DFT results

crystal & symmetry & case & theory & remark & result & experiment \\
\hline
δ-ZrH2 & Fm-3m & - & DFT-PBEsol & - & average DOS within approximately ±0.2 eV of the Fermi level 0.456 states/eV per atom; ⟨v$_{F}$⟩ 2.616 10⁵ m/s & - \\
Cs$_{2}$TlNiF$_{6}$ & Fm-3m, no. 225 & - & WC & - & total magnetic moment per atom 0.10 μB per atom & - \\
LuMo$_{6}$S$_{8}$ & R-3, no. 148 & biaxially strained by +2.4% in the (0001) plane, cell otherwise fixed & PET-OMat-S (machine-learned potential) & - & elastic strain energy 10.28 meV/atom; mean in-plane stress (negative in compression) 3.486 GPa & - \\
Al4SbAs3 & P-43m & - & DFT-r2SCAN & - & ρ$_{calc}$ 3.858 g/cm3; ⟨d$_{NN}$⟩ 2.499 Å; lattice parameter a 5.805 Å; average of the 4 shortest interatomic distances from the Al site 2.515 Å & - \\
Ge$_{2}$TeSe & - & atomically thin sheet, uniaxially strained by +2% along a shortest lattice vector & DFT-PBE & - & electron effective mass m* 0.12 m_e & - \\
KCr$_{8}$O$_{13}$ & R-3, no. 148 & - & PBE+U & - & lattice parameter a 7.821 Å; unit-cell edge length c 14.06 Å & - \\
Ge$_{3}$Si$_{3}$N$_{8}$ & R-3m, no. 166 & - & DFT-PBEsol & - & volume 9.1 Å³/atom & - \\
In$_{3}$PAsSb & Cm, no. 8 & -1.2% equibiaxial strain in (100) & DFT-PBEsol & - & maximum distance from Sb to its first-shell neighbors 2.798 Å; strain component in the direction normal to (100) 0.897 % & - \\
HfSiO$_{4}$ & I4$_{1}$md, no. 109 & under 15 GPa & HSE06@PBE & - & theoretical E$_{g}$ 5.41 eV & HfSiO4 (amorphous) at ambient pressure: band gap = 6.0 eV \\
MgTiS$_{3}$ & P4mm, no. 99 & - & r2SCAN+D3(BJ) & doubtful & electron effective mass m* 0.55 m_e & - \\
ScAlN2 & P4/mmm & +1.6% biaxial strain in the (110) plane & DFT-PBEsol & without LO-TO splitting & maximum zone-center phonon frequency (no LO-TO splitting) 597 cm-1 & - \\
FeCoNi$_{2}$B$_{4}$ & Pm, no. 6 & - & DFT-PBE & - & lattice parameter a 3.926 Å; b-axis lattice constant 3.008 Å; unit-cell edge length c 5.370 Å; ρ$_{calc}$ 7.211 g/cm3; ⟨d$_{NN}$⟩ 1.958 Å; lattice parameter β (conventional cell) 90.04 ° & - \\
SiGe & Cm & +3% biaxial strain in the (001) plane & CHGNet 0.3.0 (machine-learned potential) & - & elastic strain energy 6.712 meV/atom; mean in-plane stress (negative in compression) 1.688 GPa & - \\
MgZn$_{2}$In$_{2}$O$_{6}$ & R3m, no. 160 & +1.6% equibiaxial strain in (0001) & TPSS & - & electron effective mass m* 0.19 m_e & - \\
CsKCdSe2 & P-4m2 & - & HSE06@PBE & - & theoretical E$_{g}$ 1.77 eV & - \\
FePtGeSi & P2$_{1}$, no. 4 & - & DFT-PBE & doubtful & average of the 13 shortest interatomic distances from the Pt site 2.756 Å & - \\
InAlP$_{2}$ & P-6m2, no. 187 & - & DFT-PBEsol & - & enthalpy of formation -0.07 eV/atom & - \\
Sc3GaAlN5 & Cm & - & DFT-PBE & doubtful: it includes the strain energy of another functional's geometry & enthalpy of formation -1.38 eV/atom & - \\
V$_{4}$MoCAs$_{4}$ & P3m1, no. 156 & - & DFT-PBEsol & - & theoretical E$_{g}$ 0.00 eV & - \\
Sn$_{3}$GeSi$_{2}$ & P3m1, no. 156 & +1% equibiaxial strain in (10-10) & DFT-PBEsol & - & elastic strain energy 1.775 meV/atom; mean in-plane stress (negative in compression) 1.139 GPa & - \\
PdNb2S6 & - & sheet, +1% biaxial strain in its plane & rev-vdW-DF2 & - & average DOS within approximately ±0.2 eV of the Fermi level 0.162 states/eV per atom; elastic strain energy 2.265 meV/atom; mean in-plane 2D stress (positive = tensile) 1.087 N/m & - \\
GeNiSi & F-43m & - & DFT-PBEsol & - & average DOS within approximately ±0.2 eV of the Fermi level 0.331 states/eV per atom; ⟨v$_{F}$⟩ 7.556 10⁵ m/s & - \\
CoCu$_{3}$ & Cmmm, no. 65 & - & DFT-PBEsol & - & lowest zone-center optical phonon frequency (negative if imaginary) 121.6 cm-1 & - \\
Ag$_{2}$GaAlTe$_{4}$ & I-4, no. 82 & - & DFT-PBEsol & doubtful: it includes the strain energy of another functional's geometry & enthalpy of formation -0.25 eV/atom & - \\